Calculated properties

[HSE06 on r2SCAN+rVV10 geometries] (Ca, Ge)-codoped w-GaN with Ca on 16.7% and Ge on 16.7% of cation sites, stress-free, one quasi-random Ga32Ca8Ge8N48 cell (remark: this method missed its lab check): calculated band gap (counting any defect levels) = 2.16 eV